DFT results

Calculations on cubic SrVO3 in Pm-3m (+6.75% shear strain between [110] and [001]) with DFT-r2SCAN yield a density of states within about 0.2 eV of the Fermi energy of 0.293 states/eV per atom, a spin polarization near E$_F$ of 92.15 %, a largest single-site spin moment (m$_{max}$) of 0.881 μB, an E(ε) − E(0) of 20.32 meV/atom and a stress in shear of 8.550 GPa.